Simulation summary

A (100) slab of Ta2WB2 in No. 127 (18.2 Å slab) was studied in r²SCAN, where its theoretical band gap equals 0.0 eV.
A (001) slab of NbWMo2C2 in No. 4 (18.2 Å slab) was studied in HSE06, where its theoretical band gap equals 0.0 eV.
A (10-10) slab of ThNiAl in No. 189 (12.0 Å slab) was studied in HISS+SOC, where its theoretical band gap equals 0.0 eV.
A (001) slab of Mo5Al3 in No. 140 (4.4 Å slab) was studied in HSE06, where its theoretical band gap equals 0.0 eV.